Computed values

GaIr2Sc (space group Fm-3m)
functional: PET-OMat-S (machine-learned potential)
frequency of the lowest Γ-point optical mode (negative values denote imaginary frequencies): 142.4 cm-1

BeCd3TeS3 (space group R3m), on the lattice of BeHg3TeS3
functional: PET-MAD-S 1.6 (machine-learned potential)
frequency of the lowest Γ-point optical mode (negative values denote imaginary frequencies): 48.70 cm-1

GaIn4P2Sb3 (space group R3m)
functional: r2SCAN
frequency of the lowest Γ-point optical mode (negative values denote imaginary frequencies): 28.41 cm-1

ScCdInO4 (space group R3m)
functional: MACE-MPA-0 (machine-learned potential)
frequency of the lowest Γ-point optical mode (negative values denote imaginary frequencies): 56.36 cm-1